Computed values

Formula, Symmetry, Case, Functional, Formation energy [eV/atom]
(C2H4O2)2(Cl2), "P-1, no. 2", -, r2SCAN+D4, -0.50
Mg2Cu3Zn, R-3m, -, PBE, -0.18
Rh6Ge2B, "P-62m, no. 189", -, r2SCAN, -0.33
LiAuCl2, "I222, no. 23", -, HSE06, -1.09
RhRuO4, "Cmmm, no. 65", -, r2SCAN, -1.11
Zr2AsTe2, "P-3m1, no. 164", -, r2SCAN+rVV10, -1.19
CsCr2Cl4F3, "I41/amd, no. 141", -, r2SCAN+U+rVV10, -2.16
Pt3S2Br2, "Immm, no. 71", -, HSE06+D3, -0.45
EuH2S2, R-3m, -, r2SCAN+rVV10, -0.92
elemental rhodium, -, -, PBE, 0.00
CaSnGeO5, "C2/c, no. 15", -, r2SCAN, -2.30
KMn3CuP3, "Pmmn, no. 59", -, r2SCAN, -0.47
TlBaPO4, "P-3m1, no. 164", -, HSEsol, -2.49
YZrF7, "P21, no. 4", -, r2SCAN, -4.22
RbIrS2, "R-3m, no. 166", -, PBE, -0.67
Cu3ScS3, "R-3, no. 148", -, r2SCAN, -0.94
KCdInSb2, "I-4m2, no. 119", -, HSEsol, -0.30
KAgPdF6, I-4, -, r2SCAN, -1.85
Cd2CoWO6, "P21/c, no. 14", -, r2SCAN+U, -1.70
ZnTh2TiP2N8, "C2, no. 5", -, PBEsol, -1.16
CsNaS, "P4/nmm, no. 129", -, r2SCAN, -1.29
CuBr3, "P-1, no. 2", -, rev-vdW-DF2, -0.17
ordered Ta0.5Nb0.5Be2, "Immm, no. 71", -, r2SCAN, -0.22
KSbB2O6, "Cc, no. 9", -, r2SCAN, -2.21
Rb13Fe4O17, "P1, no. 1", -, HSE06, -1.30
LiFe3Co3P4, P-6m2, -, r2SCAN, -0.51
Ti2MoAu, "Fm-3m, no. 225", -, r2SCAN, -0.29
KFe2InO5, "C2/c, no. 15", -, r2SCAN+U, -1.76
BiCoF6, "P42/mcm, no. 132", -, r2SCAN+U, -2.33
LiFeF3, P1, -, r2SCAN, -2.65
BaLa2S4, "I-42d, no. 122", -, r2SCAN, -2.49
YFe4B12, "Immm, no. 71", treated as non-magnetic, r2SCAN, 0.41